Relaxed structures from a DFT study of O on C's site at the coherent twin boundary on (111) in C (Fd-3m)

They can include metastable forms and reference structures, such as a clean host or a free molecule. Learned potentials proposed many of the starting structures, and made any amorphous part.

A guest at one site (C431O), relaxed in r2SCAN:
432
Lattice="7.5515 -4.3599 0 0 8.7197 0 0 0 37.0507" pbc="T T T"
O 0 8.454 0.169
C 6.291 -2.204 1.498
C 2.514 -0.007 1.511
C 5.033 -0.015 1.515
C 6.285 2.15 1.53
C 1.262 2.156 1.498
C 3.778 2.17 1.514
C 0 4.34 1.515
C 2.519 4.345 1.515
C 5.038 4.352 1.511
C 1.268 6.51 1.53
C 3.774 6.53 1.514
C 0 8.621 1.579
C 3.774 -0.74 2.028
C 6.294 -0.749 2.025
C 0 1.413 1.992
C 2.517 1.439 2.026
C 5.03 1.432 2.036
C 1.258 3.611 2.025
C 3.779 3.62 2.028
C 0 5.788 2.038
C 2.522 5.792 2.036
C 5.035 5.799 2.026
C 6.279 3.597 2.058
C 1.273 7.957 2.058
C 3.776 -0.744 3.572
C 6.294 -0.749 3.567
C 0 1.422 3.557
C 2.517 1.436 3.569
C 5.032 1.432 3.576
C 1.259 3.611 3.567
C 3.776 3.615 3.572
C 6.284 3.607 3.588
C 0 5.79 3.577
C 2.521 5.792 3.576
C 5.035 5.796 3.569
C 1.268 7.966 3.588
C 5.035 -1.472 4.084
C 1.261 0.705 4.084
C 3.775 0.707 4.087
C 6.293 0.705 4.087
C 0 2.882 4.076
C 2.517 2.888 4.084
C 5.03 2.884 4.095
C 1.26 5.064 4.087
C 3.778 5.067 4.087
C 6.292 5.065 4.084
C 0 7.243 4.094
C 2.523 7.244 4.095
C 5.035 -1.471 5.626
C 1.259 0.709 5.626
C 3.775 0.708 5.628
C 6.293 0.707 5.627
C 0 2.885 5.622
C 2.517 2.888 5.626
C 5.032 2.887 5.632
C 1.259 5.067 5.627
C 3.777 5.068 5.628
C 6.294 5.069 5.626
C 0 7.246 5.631
C 2.52 7.247 5.632
C 6.294 -2.198 6.14
C 2.518 -0.018 6.142
C 5.034 -0.018 6.141
C 1.259 2.162 6.14
C 3.775 2.162 6.143
C 6.293 2.161 6.143
C 0 4.34 6.139
C 2.518 4.342 6.141
C 5.035 4.342 6.142
C 1.26 6.521 6.143
C 3.778 6.521 6.143
C 0 8.702 6.141
C 6.294 -2.196 7.68
C 2.517 -0.016 7.681
C 5.035 -0.016 7.681
C 1.259 2.164 7.68
C 3.775 2.164 7.682
C 6.293 2.163 7.682
C 0 4.343 7.68
C 2.518 4.344 7.681
C 5.035 4.344 7.681
C 1.259 6.523 7.682
C 3.777 6.524 7.682
C 0 8.704 7.681
C 3.776 -0.742 8.199
C 6.293 -0.742 8.198
C 0 1.438 8.198
C 2.517 1.438 8.199
C 5.034 1.438 8.199
C 1.259 3.618 8.198
C 3.776 3.618 8.199
C 6.293 3.618 8.198
C 0 5.797 8.198
C 2.518 5.797 8.199
C 5.035 5.798 8.199
C 1.259 7.978 8.198
C 3.776 -0.739 9.763
C 6.293 -0.74 9.763
C 0 1.44 9.763
C 2.517 1.44 9.763
C 5.035 1.44 9.763
C 1.259 3.62 9.763
C 3.776 3.62 9.763
C 6.293 3.62 9.763
C 0 5.8 9.763
C 2.518 5.8 9.763
C 5.035 5.8 9.763
C 1.259 7.98 9.763
C 6.293 -2.192 10.28
C 2.517 -0.012 10.281
C 5.035 -0.012 10.281
C 1.259 2.168 10.28
C 3.776 2.168 10.281
C 6.293 2.168 10.28
C 0 4.347 10.28
C 2.518 4.348 10.281
C 5.035 4.348 10.281
C 1.259 6.527 10.28
C 3.776 6.528 10.281
C 0 8.708 10.28
C 6.293 -2.19 11.82
C 2.518 -0.01 11.82
C 5.035 -0.01 11.82
C 1.259 2.17 11.82
C 3.776 2.17 11.82
C 6.293 2.17 11.82
C 0 4.35 11.82
C 2.518 4.35 11.82
C 5.035 4.35 11.82
C 1.259 6.53 11.82
C 3.776 6.53 11.82
C 0 8.71 11.82
C 5.035 -1.463 12.334
C 1.259 0.717 12.334
C 3.776 0.717 12.334
C 6.293 0.717 12.334
C 0 2.897 12.334
C 2.518 2.897 12.334
C 5.035 2.897 12.334
C 1.259 5.077 12.334
C 3.776 5.077 12.334
C 6.293 5.077 12.334
C 0 7.257 12.334
C 2.518 7.257 12.334
C 5.035 -1.46 13.875
C 1.259 0.72 13.875
C 3.776 0.72 13.875
C 6.293 0.72 13.875
C 0 2.9 13.875
C 2.518 2.9 13.875
C 5.035 2.899 13.875
C 1.259 5.079 13.875
C 3.776 5.079 13.875
C 6.293 5.079 13.875
C 0 7.259 13.875
C 2.518 7.259 13.875
C 3.776 -0.733 14.388
C 6.293 -0.733 14.388
C 0 1.447 14.388
C 2.518 1.447 14.388
C 5.035 1.447 14.388
C 1.259 3.627 14.388
C 3.776 3.627 14.388
C 6.293 3.627 14.388
C 0 5.807 14.388
C 2.518 5.807 14.388
C 5.035 5.807 14.388
C 1.259 7.987 14.388
C 3.776 -0.731 15.929
C 6.293 -0.731 15.929
C 0 1.449 15.929
C 2.518 1.449 15.929
C 5.035 1.449 15.929
C 1.259 3.629 15.929
C 3.776 3.629 15.929
C 6.293 3.629 15.929
C 0 5.809 15.929
C 2.518 5.809 15.929
C 5.035 5.809 15.929
C 1.259 7.989 15.929
C 6.293 -2.183 16.443
C 2.518 -0.003 16.443
C 5.035 -0.003 16.443
C 1.259 2.176 16.443
C 3.776 2.176 16.443
C 6.293 2.176 16.443
C 0 4.356 16.443
C 2.518 4.356 16.443
C 5.035 4.356 16.443
C 1.259 6.536 16.443
C 3.776 6.536 16.443
C 0 8.716 16.443
C 6.293 -2.181 17.984
C 2.518 -0.001 17.984
C 5.035 -0.001 17.984
C 1.259 2.179 17.984
C 3.776 2.179 17.984
C 6.293 2.179 17.984
C 0 4.359 17.984
C 2.518 4.359 17.984
C 5.035 4.359 17.984
C 1.259 6.539 17.984
C 3.776 6.539 17.984
C 0 8.719 17.984
C 6.293 -3.634 18.498
C 2.518 -1.454 18.498
C 5.035 -1.454 18.498
C 1.259 0.726 18.498
C 3.776 0.726 18.498
C 6.293 0.726 18.498
C 0 2.906 18.498
C 2.518 2.906 18.498
C 5.035 2.906 18.498
C 1.259 5.086 18.498
C 3.776 5.086 18.498
C 0 7.266 18.498
C 6.293 -3.631 20.038
C 2.518 -1.452 20.038
C 5.035 -1.452 20.038
C 1.259 0.728 20.038
C 3.776 0.728 20.038
C 6.293 0.728 20.038
C 0 2.908 20.038
C 2.518 2.908 20.038
C 5.035 2.908 20.038
C 1.259 5.088 20.038
C 3.776 5.088 20.038
C 0 7.268 20.038
C 5.035 -2.904 20.552
C 1.259 -0.724 20.552
C 3.776 -0.724 20.552
C 6.293 -0.724 20.552
C 0 1.456 20.552
C 2.518 1.456 20.552
C 5.035 1.456 20.552
C 1.259 3.636 20.552
C 3.776 3.636 20.552
C 6.293 3.636 20.552
C 0 5.816 20.552
C 2.518 5.816 20.552
C 5.035 -2.902 22.093
C 1.259 -0.722 22.093
C 3.776 -0.722 22.093
C 6.293 -0.722 22.093
C 0 1.458 22.093
C 2.518 1.458 22.093
C 5.035 1.458 22.093
C 1.259 3.638 22.093
C 3.776 3.638 22.093
C 6.293 3.638 22.093
C 0 5.818 22.093
C 2.518 5.818 22.093
C 3.776 -2.175 22.607
C 6.293 -2.174 22.607
C 0 0.005 22.607
C 2.518 0.005 22.607
C 5.035 0.005 22.607
C 1.259 2.185 22.607
C 3.776 2.185 22.607
C 6.293 2.185 22.607
C 0 4.365 22.607
C 2.518 4.365 22.607
C 5.035 4.365 22.607
C 1.259 6.545 22.607
C 3.776 -2.172 24.148
C 6.293 -2.172 24.148
C 0 0.008 24.147
C 2.518 0.008 24.148
C 5.035 0.008 24.148
C 1.259 2.188 24.148
C 3.776 2.188 24.148
C 6.293 2.188 24.147
C 0 4.368 24.148
C 2.518 4.368 24.148
C 5.035 4.368 24.148
C 1.259 6.547 24.147
C 6.293 -3.625 24.661
C 2.518 -1.445 24.661
C 5.035 -1.445 24.661
C 1.259 0.735 24.661
C 3.776 0.735 24.661
C 6.293 0.735 24.661
C 0 2.915 24.661
C 2.518 2.915 24.661
C 5.035 2.915 24.661
C 1.259 5.095 24.661
C 3.776 5.095 24.661
C 0 7.275 24.661
C 6.293 -3.622 26.201
C 2.517 -1.443 26.201
C 5.035 -1.443 26.201
C 1.259 0.737 26.201
C 3.776 0.737 26.201
C 6.293 0.737 26.201
C 0 2.917 26.201
C 2.518 2.917 26.201
C 5.035 2.917 26.201
C 1.259 5.097 26.201
C 3.776 5.097 26.201
C 0 7.277 26.201
C 5.035 -2.895 26.718
C 1.259 -0.715 26.718
C 3.776 -0.715 26.718
C 6.293 -0.715 26.718
C 0 1.465 26.718
C 2.517 1.465 26.718
C 5.035 1.465 26.718
C 1.259 3.645 26.718
C 3.776 3.644 26.718
C 6.294 3.645 26.718
C 0 5.825 26.718
C 2.517 5.824 26.718
C 5.035 -2.893 28.283
C 1.258 -0.713 28.283
C 3.776 -0.713 28.283
C 6.293 -0.712 28.283
C 0 1.467 28.284
C 2.517 1.467 28.283
C 5.035 1.467 28.283
C 1.259 3.647 28.283
C 3.777 3.647 28.283
C 6.294 3.647 28.283
C 0 5.827 28.284
C 2.517 5.827 28.283
C 6.294 -3.619 28.801
C 2.516 -1.439 28.8
C 5.035 -1.439 28.8
C 1.259 0.741 28.801
C 3.776 0.741 28.8
C 6.294 0.742 28.801
C 0 2.922 28.801
C 2.518 2.921 28.8
C 5.036 2.921 28.8
C 1.259 5.101 28.801
C 3.776 5.101 28.8
C 0 7.281 28.801
C 6.294 -3.617 30.341
C 2.516 -1.436 30.338
C 5.034 -1.436 30.339
C 1.258 0.743 30.341
C 3.776 0.743 30.339
C 6.294 0.744 30.341
C 0 2.924 30.34
C 2.518 2.923 30.339
C 5.037 2.924 30.338
C 1.259 5.104 30.341
C 3.776 5.103 30.339
C 0 7.283 30.341
C 3.773 -2.162 30.85
C 6.294 -2.162 30.853
C 0 0.017 30.856
C 2.516 0.017 30.854
C 5.035 0.017 30.854
C 1.259 2.198 30.853
C 3.779 2.198 30.85
C 6.295 2.198 30.856
C 0 4.379 30.856
C 2.518 4.377 30.854
C 5.036 4.376 30.854
C 1.258 6.558 30.856
C 3.771 -2.159 32.387
C 6.292 -2.16 32.392
C 0 0.019 32.4
C 2.517 0.02 32.395
C 5.035 0.019 32.394
C 1.26 2.2 32.392
C 3.782 2.201 32.387
C 6.295 2.2 32.4
C 0 4.381 32.4
C 2.517 4.379 32.394
C 5.035 4.38 32.395
C 1.257 6.56 32.4
C 5.025 -2.882 32.895
C 1.257 -0.707 32.918
C 3.774 -0.707 32.906
C 6.293 -0.708 32.909
C 0 1.472 32.911
C 2.527 1.478 32.895
C 5.038 1.472 32.908
C 1.259 3.652 32.909
C 3.779 3.653 32.906
C 6.296 3.653 32.918
C 0 5.838 32.919
C 2.514 5.832 32.908
C 5.019 -2.878 34.422
C 3.774 -0.707 34.447
C 6.293 -0.709 34.449
C 2.533 1.481 34.422
C 5.039 1.47 34.45
C 1.259 3.651 34.449
C 3.778 3.653 34.447
C 2.513 5.83 34.45
C 1.261 -0.702 34.468
C 0 1.474 34.453
C 6.292 3.658 34.468
C 0 5.836 34.47
C 6.273 -3.601 34.954
C 2.515 -1.438 34.968
C 5.028 -1.431 34.958
C 3.783 0.745 34.958
C 6.294 0.74 34.969
C 1.279 0.759 34.954
C 0 2.921 34.962
C 2.524 2.929 34.958
C 5.037 2.922 34.968
C 1.258 5.1 34.969
C 3.769 5.105 34.958
C 0 7.305 35.006
C 6.076 -3.493 36.409
C 1.476 0.867 36.409
C 2.511 -1.442 36.508
C 5.019 -1.422 36.505
C 3.802 0.739 36.508
C 6.291 0.716 36.512
C 0 2.906 36.5
C 2.533 2.938 36.505
C 5.041 2.917 36.508
C 1.262 5.076 36.512
C 3.75 5.098 36.508
C 0 7.187 36.575
C 3.768 -2.169 37.022
C 6.274 -2.165 37.006
C 2.536 0.02 37.01
C 5.036 0.009 37.021
C 6.282 2.15 37.038
C 1.279 2.195 37.005
C 3.785 2.191 37.022
C 0 4.351 37.022
C 2.516 4.368 37.021
C 5.016 4.379 37.01
C 1.27 6.51 37.038

A guest at one site (C431O), relaxed in r2SCAN:
432
Lattice="7.5515 -4.3599 0 0 8.7197 0 0 0 37.0507" pbc="T T T"
C 3.773 -2.178 1.517
C 6.287 -2.183 1.518
C 2.513 0.003 1.516
C 5.035 0.008 1.516
C 7.55 -0.002 1.515
C 1.251 2.162 1.517
C 3.777 2.183 1.515
C 6.305 2.196 1.517
C 2.511 4.355 1.516
C 5.034 4.367 1.518
C 1.254 6.543 1.516
C 7.542 -4.354 1.795
C 5.031 -2.904 2.033
C 3.773 -0.724 2.031
C 6.291 -0.727 2.031
C 2.516 1.452 2.03
C 5.038 1.461 2.029
C 1.254 3.626 2.029
C 3.775 3.636 2.031
C 0.001 5.815 2.03
C 2.513 5.815 2.031
C 7.543 -2.906 2.061
C 1.255 -0.724 2.061
C 6.288 3.64 2.061
C 5.031 -2.904 3.579
C 7.547 -2.887 3.605
C 1.273 -0.735 3.602
C 3.775 -0.725 3.578
C 6.291 -0.724 3.578
C 2.516 1.454 3.577
C 5.034 1.457 3.577
C 7.551 1.454 3.577
C 1.256 3.632 3.577
C 3.772 3.634 3.578
C 6.274 3.627 3.605
C 2.516 5.813 3.578
C 6.286 -3.629 4.103
C 2.523 -1.456 4.104
C 5.033 -1.451 4.091
C 7.549 -1.444 4.105
C 1.26 0.73 4.101
C 3.775 0.728 4.089
C 6.291 0.729 4.09
C 2.515 2.907 4.09
C 5.025 2.904 4.105
C 7.55 2.904 4.101
C 1.257 5.087 4.089
C 3.773 5.087 4.091
C 6.289 -3.631 5.64
C 2.521 -1.455 5.64
C 5.033 -1.452 5.635
C 7.55 -1.446 5.641
C 1.259 0.729 5.638
C 3.775 0.728 5.634
C 6.291 0.729 5.634
C 2.515 2.907 5.634
C 5.027 2.905 5.641
C 7.55 2.905 5.638
C 1.257 5.087 5.634
C 3.774 5.087 5.635
C 7.55 -4.359 6.149
C 5.033 0.001 6.148
C 2.515 4.361 6.148
C 3.776 -2.18 6.151
C 6.291 -2.177 6.151
C 2.517 0.001 6.15
C 7.55 0.004 6.151
C 1.257 2.183 6.151
C 3.772 2.18 6.151
C 6.29 2.18 6.151
C 5.031 4.36 6.151
C 1.258 6.54 6.15
C 7.55 -4.359 7.688
C 3.776 -2.18 7.689
C 6.291 -2.178 7.689
C 2.517 0.001 7.689
C 5.033 0.001 7.688
C 7.55 0.003 7.689
C 1.257 2.182 7.689
C 3.773 2.18 7.689
C 6.291 2.18 7.689
C 2.516 4.361 7.688
C 5.032 4.361 7.689
C 1.258 6.54 7.689
C 5.033 -2.906 8.207
C 7.55 -2.905 8.205
C 1.258 -0.726 8.205
C 3.775 -0.726 8.205
C 6.292 -0.725 8.206
C 2.516 1.454 8.206
C 5.032 1.454 8.206
C 7.55 1.455 8.206
C 1.257 3.635 8.206
C 3.774 3.634 8.206
C 6.291 3.634 8.205
C 2.516 5.814 8.205
C 5.034 -2.906 9.77
C 7.551 -2.906 9.769
C 1.258 -0.726 9.769
C 3.775 -0.726 9.77
C 6.292 -0.725 9.77
C 2.516 1.454 9.77
C 5.033 1.454 9.77
C 7.551 1.454 9.77
C 1.258 3.634 9.77
C 3.774 3.634 9.77
C 6.292 3.634 9.769
C 2.516 5.814 9.77
C 7.551 -4.359 10.286
C 3.775 -2.179 10.287
C 6.292 -2.179 10.286
C 2.516 0.001 10.286
C 5.033 0.001 10.287
C 7.551 0.001 10.287
C 1.258 2.181 10.286
C 3.775 2.181 10.287
C 6.292 2.181 10.286
C 2.516 4.361 10.287
C 5.033 4.361 10.286
C 1.258 6.541 10.286
C 3.775 -2.179 11.825
C 6.292 -2.179 11.825
C -0.001 0.001 11.825
C 2.517 0.001 11.825
C 5.034 0.001 11.825
C 1.258 2.181 11.825
C 3.775 2.181 11.825
C 6.292 2.181 11.825
C -0.001 4.361 11.825
C 2.517 4.36 11.825
C 5.034 4.36 11.825
C 1.258 6.54 11.825
C 6.292 -3.633 12.338
C 2.517 -1.453 12.338
C 5.034 -1.453 12.338
C 1.258 0.727 12.338
C 3.775 0.727 12.338
C 6.292 0.727 12.338
C -0.001 2.907 12.338
C 2.517 2.907 12.338
C 5.034 2.907 12.338
C 1.258 5.087 12.338
C 3.775 5.087 12.338
C -0.001 7.267 12.338
C 6.293 -3.633 13.878
C 2.517 -1.453 13.878
C 5.034 -1.453 13.878
C 1.258 0.727 13.878
C 3.775 0.727 13.878
C 6.293 0.727 13.878
C 0 2.907 13.878
C 2.517 2.907 13.878
C 5.034 2.907 13.878
C 1.258 5.087 13.878
C 3.776 5.087 13.878
C 0 7.267 13.878
C 5.034 -2.906 14.391
C 1.258 -0.726 14.391
C 3.776 -0.726 14.391
C 6.293 -0.726 14.391
C 0 1.454 14.391
C 2.517 1.454 14.391
C 5.034 1.454 14.391
C 1.258 3.634 14.391
C 3.776 3.634 14.391
C 6.293 3.634 14.391
C 0 5.814 14.391
C 2.517 5.813 14.391
C 5.034 -2.906 15.931
C 1.259 -0.726 15.931
C 3.776 -0.726 15.931
C 6.293 -0.726 15.931
C 0 1.453 15.931
C 2.517 1.453 15.931
C 5.034 1.453 15.931
C 1.259 3.633 15.931
C 3.776 3.633 15.931
C 6.293 3.633 15.931
C 0 5.813 15.931
C 2.517 5.813 15.931
C 3.776 -2.18 16.444
C 6.293 -2.18 16.444
C 0 0 16.444
C 2.517 0 16.444
C 5.035 0 16.444
C 1.259 2.18 16.444
C 3.776 2.18 16.444
C 6.293 2.18 16.444
C 0 4.36 16.444
C 2.517 4.36 16.444
C 5.035 4.36 16.444
C 1.259 6.54 16.444
C 3.776 -2.18 17.984
C 6.293 -2.18 17.984
C 0 0 17.984
C 2.518 0 17.984
C 5.035 0 17.984
C 1.259 2.18 17.984
C 3.776 2.18 17.984
C 6.293 2.18 17.984
C 0 4.36 17.984
C 2.518 4.36 17.984
C 5.035 4.36 17.984
C 1.259 6.54 17.984
C 6.293 -3.633 18.498
C 2.518 -1.453 18.498
C 5.035 -1.453 18.498
C 1.259 0.727 18.498
C 3.776 0.727 18.498
C 6.293 0.727 18.498
C 0.001 2.906 18.498
C 2.518 2.906 18.498
C 5.035 2.906 18.498
C 1.259 5.086 18.498
C 3.776 5.086 18.498
C 0.001 7.266 18.498
C 6.294 -3.633 20.037
C 2.518 -1.454 20.037
C 5.035 -1.454 20.037
C 1.259 0.726 20.037
C 3.777 0.726 20.037
C 6.294 0.726 20.037
C 0.001 2.906 20.037
C 2.518 2.906 20.037
C 5.035 2.906 20.037
C 1.259 5.086 20.037
C 3.777 5.086 20.037
C 0.001 7.266 20.037
C 5.035 -2.907 20.551
C 1.259 -0.727 20.551
C 3.777 -0.727 20.551
C 6.294 -0.727 20.551
C 0.001 1.453 20.551
C 2.518 1.453 20.551
C 5.035 1.453 20.551
C 1.259 3.633 20.551
C 3.777 3.633 20.551
C 6.294 3.633 20.551
C 0.001 5.813 20.551
C 2.518 5.813 20.551
C 5.035 -2.907 22.091
C 1.26 -0.727 22.091
C 3.777 -0.727 22.091
C 6.294 -0.727 22.091
C 0.001 1.453 22.091
C 2.518 1.453 22.091
C 5.035 1.453 22.091
C 1.26 3.633 22.091
C 3.777 3.633 22.091
C 6.294 3.633 22.091
C 0.001 5.813 22.091
C 2.518 5.813 22.091
C 3.777 -2.18 22.604
C 6.294 -2.18 22.604
C 0.001 0 22.604
C 2.518 0 22.604
C 5.036 0 22.604
C 1.26 2.179 22.604
C 3.777 2.179 22.604
C 6.294 2.179 22.604
C 0.001 4.359 22.604
C 2.518 4.359 22.604
C 5.036 4.359 22.604
C 1.26 6.539 22.604
C 3.777 -2.181 24.144
C 6.294 -2.181 24.143
C 0.001 -0.001 24.144
C 2.519 -0.001 24.143
C 5.036 -0.001 24.144
C 1.26 2.179 24.143
C 3.777 2.179 24.143
C 6.294 2.179 24.143
C 0.002 4.359 24.143
C 2.519 4.359 24.144
C 5.036 4.359 24.143
C 1.26 6.539 24.143
C 6.294 -3.634 24.657
C 2.519 -1.454 24.657
C 5.036 -1.454 24.657
C 1.26 0.726 24.657
C 3.777 0.726 24.657
C 6.295 0.726 24.657
C 0.002 2.906 24.657
C 2.519 2.906 24.657
C 5.036 2.906 24.657
C 1.26 5.086 24.657
C 3.777 5.086 24.657
C 0.002 7.266 24.657
C 6.295 -3.634 26.195
C 2.519 -1.454 26.195
C 5.036 -1.454 26.195
C 1.26 0.726 26.195
C 3.778 0.726 26.195
C 6.295 0.726 26.195
C 0.002 2.906 26.195
C 2.519 2.906 26.195
C 5.036 2.906 26.195
C 1.26 5.086 26.195
C 3.778 5.086 26.195
C 0.002 7.266 26.195
C 5.036 -2.907 26.712
C 1.26 -0.727 26.712
C 3.778 -0.727 26.712
C 6.295 -0.727 26.712
C 0.002 1.452 26.712
C 2.519 1.452 26.712
C 5.036 1.452 26.712
C 1.261 3.632 26.712
C 3.778 3.632 26.712
C 6.295 3.632 26.712
C 0.002 5.812 26.712
C 2.519 5.812 26.712
C 5.037 -2.908 28.277
C 1.261 -0.728 28.276
C 3.778 -0.728 28.276
C 6.295 -0.728 28.276
C 0.002 1.452 28.276
C 2.519 1.452 28.276
C 5.037 1.452 28.276
C 1.261 3.632 28.276
C 3.778 3.632 28.276
C 6.295 3.632 28.276
C 0.002 5.812 28.276
C 2.519 5.812 28.276
C 6.295 -3.634 28.794
C 2.519 -1.454 28.792
C 5.037 -1.454 28.793
C 1.261 0.726 28.793
C 3.779 0.726 28.793
C 6.295 0.726 28.793
C 0.002 2.905 28.793
C 2.519 2.905 28.793
C 5.037 2.906 28.793
C 1.261 5.085 28.793
C 3.778 5.085 28.793
C 0.002 7.266 28.793
C 6.295 -3.634 30.333
C 2.519 -1.454 30.329
C 5.037 -1.454 30.332
C 1.261 0.726 30.332
C 3.779 0.726 30.331
C 6.296 0.725 30.332
C 0.002 2.905 30.331
C 2.52 2.905 30.332
C 5.037 2.906 30.331
C 1.261 5.084 30.331
C 3.778 5.085 30.332
C 0.002 7.265 30.332
C 3.776 -2.18 30.842
C 6.296 -2.181 30.846
C 0.002 -0.001 30.847
C 2.521 -0.001 30.843
C 5.038 -0.001 30.846
C 1.261 2.178 30.846
C 3.78 2.179 30.844
C 6.296 2.179 30.846
C 0.003 4.357 30.844
C 2.52 4.358 30.846
C 5.037 4.358 30.846
C 1.261 6.537 30.843
C 3.775 -2.179 32.379
C 6.294 -2.181 32.387
C 0.003 -0.002 32.388
C 2.523 -0.001 32.381
C 5.038 0 32.387
C 1.261 2.178 32.387
C 3.781 2.18 32.384
C 6.296 2.179 32.387
C 0.003 4.355 32.384
C 2.52 4.357 32.387
C 5.036 4.36 32.387
C 1.262 6.536 32.381
C 5.028 -2.902 32.89
C 1.266 -0.731 32.891
C 3.779 -0.726 32.897
C 6.296 -0.728 32.901
C 0.001 1.451 32.904
C 2.525 1.454 32.893
C 5.039 1.453 32.901
C 1.261 3.629 32.901
C 3.779 3.631 32.901
C 6.296 3.634 32.904
C 0.004 5.806 32.893
C 2.519 5.81 32.897
C 5.022 -2.899 34.42
C 1.274 -0.735 34.424
C 3.782 -0.725 34.44
C 6.296 -0.727 34.445
C 0.001 1.451 34.449
C 2.531 1.454 34.428
C 5.042 1.455 34.444
C 1.261 3.627 34.444
C 3.778 3.631 34.445
C 6.296 3.634 34.449
C 0.006 5.801 34.428
C 2.519 5.807 34.44
C 1.283 0.722 34.929
C 0.017 7.248 34.929
C 6.271 -3.62 34.954
C 2.528 -1.459 34.952
C 5.034 -1.447 34.956
C 3.786 0.729 34.955
C 6.3 0.728 34.957
C 0.002 2.901 34.961
C 2.52 2.9 34.957
C 5.041 2.908 34.961
C 1.262 5.077 34.955
C 3.77 5.084 34.956
C 6.067 -3.502 36.422
C 1.334 0.682 36.444
C 0.077 7.224 36.444
C 2.535 -1.464 36.5
C 7.544 -1.471 36.503
C 5.027 -1.424 36.507
C 3.795 0.735 36.504
C 6.308 0.74 36.503
C 2.514 2.887 36.503
C 5.046 2.922 36.503
C 1.262 5.066 36.504
C 3.747 5.079 36.507
O 0.233 -0.134 36.831
C 3.775 -2.179 37.021
C 6.27 -2.17 37.018
C 2.553 -0.008 37.012
C 5.041 0.022 37.02
C 1.239 2.138 37.02
C 3.783 2.182 37.021
C 6.32 2.218 37.02
C 2.502 4.344 37.02
C 0.002 4.352 37.021
C 5.014 4.375 37.018
C 1.284 6.513 37.012
